The band of the antisymmetric C-H stretch of CH3 bonded to N (the higher in wavenumber of 2 such; one mode per cell) at the reacting site after the step Si-H* + Hf(NEtMe)4 → Si-Hf(NEtMe)3* + HNEtMe on Si(100)-(2×1) with the dangling bond of each dimer atom saturated by H (cell area 1.2 nm²) was studied in r²SCAN+rVV10 (remark: not checked against measurements; this method's intensities are noisy on Si and Ge, and weak ones by twofold or more; the product may have lower forms), where its per-cell infrared absorption intensity for light polarized normal to the surface equals 0.3 km/mol.